First-principles data

non-crystalline Si₃N₄ with 4.3 F and 4.3 NH terminations per nm², surface Si atom (bonded to 3 N, and to C of the adsorbate; 2.2 Å below the adsorbate-free surface's top heavy atom) beside reacted CO (inserted into a surface Si-N bond), coverage 0.86 × 10¹⁴ cm⁻²; PBEsol ΔSCF on r2SCAN+rVV10 geometries (remark: its lab check passed, but had no case like this; one small patch, and a learned potential made the glass; the surface is metastable, as it has a lower form; other products may be lower); binding energy Eb of the silicon 2p3/2 level with respect to the vacuum level of the surface without adsorbates (calibrated to one measured line) 106.24 eV; silicon 2p3/2 core-electron binding energy shift (ΔCEBE) from the same level in the substrate -0.62 eV
an O vacancy near the interface of amorphous Al2O3 on ZnO(11-20), 3.5 Å into the amorphous Al2O3 from interface 2, at a site bonded to 3 Al, Fermi level at the VBM of ZnO, against O2 molecules; HSE06 (remark: one site in one model; a nearby site is lower; a lower state of another sort isn't counted; not converged with the cell's size; a lower structure may be missing; not checked against measurements); formation energy, charge state +2 0.32 eV
H-covered 4H-SiC(112̄0), reaction Cl(g) + H* → HCl(g) (abstraction by a radical) at a surface Si atom, 1.07 nm² surface cell; RPBE//r2SCAN+rVV10 (remark: r2SCAN+rVV10 missed its lab check on barriers; a barrierless path may exist; a lower path may exist; other bonds change too); forward barrier from the beginning of the reaction path 0.41 eV; ETS relative to separated reactants -0.22 eV; activation energy of the reverse reaction starting from the adsorbed products 0.67 eV; ΔE‡_overall, largest rise from any state to a subsequent one, desorption step included 0.41 eV
alpha-quartz SiO2 (space group P3221), Tc on Si's site, net spin 2 μB at charge +1 and 1 μB at charge 0; HISS (remark: the spin is unsure; such values missed their lab check); vertical emission energy for radiative electron capture at charge state +1 3.85 eV; vertical excitation energy from the defect level to the CBM, initial charge state 0 6.35 eV; vertical optical emission energy, defect to valence band, charge 0 before capture 2.62 eV; vertical hole photoionization energy of the defect in charge state +1 5.13 eV
vacant O site near the amorphous SiO₂/monolayer MoS₂ interface, 2-coordinated site (all Si) in amorphous SiO₂, 4.0 Å away from interface 2; HSE06+D3(BJ) (remark: one site in one model; one charge is only metastable; this method missed its lab check; includes rebonding); configuration coordinate displacement ΔQ for the +2/0 transition 17.1 amu^½ Å
4H-carborundum, pair made of a native C interstitial and a C-on-Si antisite, lowest formation energy configuration for each q; HSE06 (remark: the spin is unsure; not checked against measurements); minimum principal component of the elastic dipole tensor for q = 0 (positive = expansive) -11.5 eV; median of the three elastic dipole tensor eigenvalues for the defect with charge 0 (positive when the crystal tends to expand) -5.0 eV; P1 in the 0 charge state (elastic dipole principal values ordered P1 ≥ P2 ≥ P3, positive for dilatation of the crystal) 21.3 eV
elemental rhodium (Rh) (space group Fm3̄m, cubic), [001]-oriented step edge on the (110) face, obtained from the unreconstructed stepped (320) surface with single-layer steps and 6.7 Å terraces; PBEsol; E_step(unrelaxed) − E_step(relaxed) per step period 12 meV; total coordination deficit per step period relative to the terraces (r_cut = 3.20 Å) 1; repeat distance along the step 3.77 angstrom; height difference between adjacent terraces 1.33 angstrom
gaseous SiF(NMe2)2, name: bis(dimethylamido)fluorosilicon; G0W0@ωB97X-D3(BJ)//ωB97X-D3(BJ) (remark: not checked against measurements); IE of occupied level 19, numbered from the top with degenerate levels merged 20.5 eV; IE of occupied level 20, numbered from the top with degenerate levels merged 21.1 eV; IE of occupied level 21, numbered from the top with degenerate levels merged 23.1 eV; IE of occupied level 22, numbered from the top with degenerate levels merged 27.9 eV; IE of occupied level 23, numbered from the top with degenerate levels merged 36.2 eV